Computed values

Calculations on orthorhombic silver cadmium indium selenide (AgCd2InSe4) (Pmn2_1) with r2SCAN+rVV10 yield a D_calc of 5.65 g/cc, a formation energy with respect to competing phases of 2 meV per atom and an E_coh per atom of 3.02 eV/atom.
Calculations on cubic yttrium palladium sulfide (YPd3S4) (Pm-3n) with r2SCAN yield an average volume per atom of 19 Å³/atom.
Calculations on hexagonal Zr-Co-Ga compound Zr6CoGa2 (P-62m) with r2SCAN (remark: the magnetic order is undecided) yield a total magnetic moment per atom of 0.1 μB/atom.
Calculations on FeB2 (Pnma) with Boltzmann equation in r2SCAN yield a ratio of coherence conductivity κc to total lattice thermal conductivity κL at room temperature (BTE with the r2SCAN functional) of 0.40 %, a κL,max/κL,min (r2SCAN, 300 K) of 1.13, a κ_lat along the lowest-conductivity axis (T = 300 K, r²SCAN) of 50.58 W m-1 K-1, a mean fractional phonon linewidth ⟨Γ/ω⟩ at room temperature from r²SCAN of 0.4 % and a Tr(κL)/3 at room temperature from DFT (r2SCAN) and the Boltzmann transport equation of 53.07 W m-1 K-1.